Formula	System	Method	Remark	Result
bare copper(111)	bis(ethylcyclopentadienyl)ruthenium adsorbed on a full inhibitor layer of butyl(dimethylamino)dimethylsilane (bound by SiMe2(nBu)(NMe2) → SiC8H20N* + ½ H2; 1.3 per nm²), 1.48 nm² periodic slab model	r2SCAN+rVV10	not checked against measurements	molecular adsorption energy (negative if bound) -0.89 eV
amorphous Si3N4 with 4.3 NH2 and 4.3 NH per nm²	reaction C8H18O3P* + H* → C8H18 + HO3P* at a full inhibitor layer of octylphosphonic acid (bound by OctPO3H2 + NH2* → PC8H18O3* + NH3; 4.3 per nm²), 1.16 nm² cell	r2SCAN+rVV10	one patch of a glass that a learned potential made; the slab has a lower form	Bader charge of the reacting N atom at the transition state -1.98 e; Bader charge of the reacting H atom at the transition state 0.33 e; Bader charge of the reacting C atom at the transition state -0.55 e; Bader charge of the reacting P atom at the transition state 3.53 e